Simulation summary

## low-cristobalite SiO2 (101) facet terminated by single silanols at 4.9/nm², Si atom (in C6H14NSi; bonded to N and 2 C, and to O of the surface) of the adsorbed product of the step O-H* + SiMe3(NC4H8) → O-SiMe2(NC4H8)* + CH4, coverage 0.61 per nm²
HSE06 ΔSCF on r²SCAN+rVV10 geometries results
remark: its lab check passed, but had no case like this; the product may have lower forms
silicon 2p3/2 ionisation energy referred to the adsorbate-free surface's vacuum level after calibration against a single measured line: 107.02 eV
Si 2p3/2 binding energy shift relative to the substrate peak: -1.67 eV

## antipolar Pbca-ZrO2 with 6.25% of the host cations replaced by silicon, clamped to the polar phase's (111) plane at +1% biaxial strain, in its own lowest orientation, one quasi-random Zr30Si2O64 cell
HSE06 on r²SCAN+rVV10 geometries results
remark: not checked against measurements
calculated band-gap energy (counting any defect levels): 5.07 eV